DFT results

## Pb-doped GaAs (F-43m, 3.4×10²⁰ cm⁻³, 1.56% of Ga sites substituted), neutral dopants in a periodic supercell, undoped r2SCAN lattice parameters, without SOC
TASK on r2SCAN geometries results
remark: not checked against measurements
calculated centroid of the majority-spin Pb s-derived in-gap level, measured from the valence band maximum: 1.35 eV
calculated majority-spin Pb s in-gap band minimum relative to the VBM: 1.24 eV
calculated E_top of the majority-spin Pb s gap level − E_VBM: 1.42 eV
filling of the majority-spin Pb s level in the gap: 93 %
fraction of the majority-spin Pb s in-gap state localized on Pb: 27 %

## transfer of the cyclo[CH2CHCHCHCHCH] ligand from adsorbed Ru(cyclo[CH2CHCHCHCHCH])(CO)3 to the Al/Ru-terminated RuAl(110) surface to leave adsorbed Ru(CO)3
RPBE//rev-vdW-DF2 results
remark: a ligand is bound by another atom than usual; an earlier saddle may be higher; the top lies below the separated reactants or products
barrier height from the adsorbed reactant to the transition state: -0.16 eV

## rhombohedral LaAlO3 (space group R-3c), F on O's site
DD-RSH-CAM results
remark: this charge state isn't settled
shortest F–Al separation, defect charge +1: 2.02 angstrom
off-center displacement of F (charge state +1): 0.01 angstrom

## low-density non-crystalline InGaZnO4 (mass density 5.53 g/cm³), Zn atom (neighbours O at 1.89 and 1.92 Å; nearest metal Zn at 2.45 Å; 2.24 Å from the defect) with the most spin in its sphere at an O vacancy holding one H (charge 0; as H on metal; the missing O was bonded to 1 In and 2 Zn; nearest metals Zn at 1.5 Å, Zn at 2.2 Å, In at 2.3 Å, Ga at 3.0 Å and Zn at 3.4 Å)
LAK on r2SCAN geometries results
remark: not checked against measurements; a learned potential made the glass; it may ionize in a larger cell; the isotropic part lacks core polarization; this form is never the stable one in HSE06
zinc-67 isotropic hyperfine constant: 447 MHz
⁶⁷Zn hyperfine principal value (smallest in magnitude): 434 MHz
intermediate-magnitude principal value of the ⁶⁷Zn hyperfine tensor: 438 MHz
largest-magnitude ⁶⁷Zn A-tensor principal component: 468 MHz